Computed values

formula	symmetry	theory	result
Hf3TiN	Pm-3m	r2SCAN	interband imaginary permittivity ε″ at 3 eV 13; interband imaginary permittivity ε″ at 5 eV 9.2
AlPt3Sr3	Cmcm	r2SCAN	interband imaginary permittivity ε″ at 3 eV 7.0; interband imaginary permittivity ε″ at 5 eV 5.0
Sn3Pt4SrBa2	P-4m2	r2SCAN	interband imaginary permittivity ε″ at 3 eV 9.4; interband imaginary permittivity ε″ at 5 eV 6.1
Y5Ag4Al	P4/mmm	r2SCAN	interband imaginary permittivity ε″ at 0.5 eV 98; interband imaginary permittivity ε″ at 0.75 eV 54; interband imaginary permittivity ε″ at 1 eV 24; interband imaginary permittivity ε″ at 1.25 eV 14; interband imaginary permittivity ε″ at 1.5 eV 16; interband imaginary permittivity ε″ at 2 eV 13
Zn2Sr3Ba2	Cmmm	r2SCAN	interband imaginary permittivity ε″ at 3 eV 4.4; interband imaginary permittivity ε″ at 5 eV 2.4
MgHfPdZn	F-43m	r2SCAN	interband imaginary permittivity ε″ at 0.5 eV 45; interband imaginary permittivity ε″ at 0.75 eV 60; interband imaginary permittivity ε″ at 1 eV 41; interband imaginary permittivity ε″ at 1.25 eV 32; interband imaginary permittivity ε″ at 1.5 eV 16; interband imaginary permittivity ε″ at 2 eV 9.2
ThCaB8	Cmmm	r2SCAN	interband imaginary permittivity ε″ at 0.5 eV 38; interband imaginary permittivity ε″ at 0.75 eV 26; interband imaginary permittivity ε″ at 1 eV 15; interband imaginary permittivity ε″ at 1.25 eV 11; interband imaginary permittivity ε″ at 1.5 eV 9.8; interband imaginary permittivity ε″ at 2 eV 8.6
Al4ZnPt	I4_1/amd	r2SCAN	interband imaginary permittivity ε″ at 0.5 eV 60; interband imaginary permittivity ε″ at 0.75 eV 24; interband imaginary permittivity ε″ at 1 eV 11; interband imaginary permittivity ε″ at 1.25 eV 6.4; interband imaginary permittivity ε″ at 1.5 eV 4.7; interband imaginary permittivity ε″ at 2 eV 6.1